Within DFT-r2SCAN, Zr₂SiSb₃ (space group P4̄m2, tetragonal) is found to have a net spin moment of 0.00 μ_B/atom.
LiSi₂O₃N (space group Pca2₁, orthorhombic) (temperature: 300) was studied in Boltzmann equation in PET-MAD, on a structure that the potential relaxed and DFT didn't, where its isotropic average of the lattice thermal conductivity κ_l at 300 K from MLP-based BTE calculations equals 16.86 W m-1 K-1, its mean phonon thermal conductivity κ_ph at 300 K for isotopically pure material (Boltzmann transport, machine-learned force field) equals 17.07 W m-1 K-1, its average phonon linewidth as a percentage of frequency at 300 K from a BTE calculation with a machine learning potential (MLP) equals 0.7 %, its fractional contribution of the wave-like channel to κ_ph at T = 300 K from the BTE using a machine-learning potential (MLP) equals 3 %, its 4ph share of the total scattering rate of heat-carrying phonons at 300 K (phonon BTE with an ML potential) equals 5 % and its κ-weighted median phonon MFP (MLIP, BTE, 300 K) equals 73.0 nm.
Within r2SCAN, of the electrons alone, at long wavelengths, KAuSe₂ (space group P4/mbm, tetragonal) is found to have a birefringence magnitude of 1.202 and an optical index n of 2.730.
Cs2Hg3S4 (space group Ibam) was studied in r2SCAN+rVV10, where its enthalpy of formation equals -0.75 eV per atom.
Hg2SbBr (space group Pmma) was studied in r2SCAN+D4, where its calculated band gap equals 0.54 eV.
Within vdW-DF-cx, bismuth tantalate (space group C2/c, monoclinic) is found to have a density of 9.07 g/cc and an energy above the convex hull of competing phases of 16 meV/atom. Measurements on BiTaO4 (phase not stated) find a density of 9.149 g/cm³ (from XRD lattice parameters).
LiLuTl₆ (space group Fm3̄m, cubic) was studied in isotropic Eliashberg theory in PBEsol, where its superconducting critical temperature T_c from the isotropic Eliashberg equations equals 2.3 K.
AgZnPO4 (space group I-4) was studied in DFT-r2SCAN, where its ε_s equals 7.1.
Th5BBi3 (space group P63/mcm) was studied in DFT-PBEsol, where its full-QHA α_V/3 at 300 K (PBEsol) equals 10.3 10⁻⁶/K, its degree of compensation of positive thermal expansion by NTE modes at T = 300 K, calculated with PBEsol equals 0.0 % and its mismatch of mean α_L(300–1000 K) with 8 × 10⁻⁶ K⁻¹ (DFT-PBEsol) equals 2.2 10⁻⁶/K.
Within DFT-r2SCAN, Rh₂CdTe (space group Fm3̄m, cubic) is found to have a cell volume per atom of 17.0 Å^3/atom.
AlCl₃F₆ (space group R3̄, rhombohedral) was studied in DFT-HSE06, where its enthalpy of formation equals -1.54 eV per atom.
Ge(SH)₂ (space group P2₁, monoclinic) was studied in DFT-r2SCAN, where its enthalpy of formation equals -0.19 eV per atom.